Simulation summary

zinc-blende GaAs (F-43m), Mg_Ga-Se_As complex, charge 0, atom: Se with 3 Ga at 2.52 to 2.53 Å and 1 Mg at 2.59 Å, part of the defect by r²SCAN -> ground-state Bader charge of Se -0.92 e
zinc-blende ZnSe, Cl_Se-V_Zn complex, charge state -1 by r²SCAN -> Se Bader charge averaged over 3 atoms located 3.0 Å from the center of the defect -0.74 e, Zn Bader charge averaged over 3 atoms located 3.1 Å from the center of the defect 0.86 e, Zn Bader charge averaged over 4 atoms located 4.2 Å from the center of the defect 0.79 e, Se Bader charge averaged over 3 atoms located 5.0 Å from the center of the defect -0.80 e, Zn Bader charge averaged over 3 atoms located 5.0 Å from the center of the defect 0.79 e